1. cubic Ag₃Br₄K (Pm3̄m): r²SCAN (remark: doubtful: it includes the strain energy of another functional's geometry) energy relative to the composition-weighted average of AgBr and KBr in their Fm3̄m forms 69.33 meV per atom
2. tetragonal AgBr₂K (P4/mmm): PBE (remark: doubtful: the cell and its end members may not have kept one structure) energy relative to the composition-weighted average of AgBr and KBr in their Fm3̄m forms 81.10 meV per atom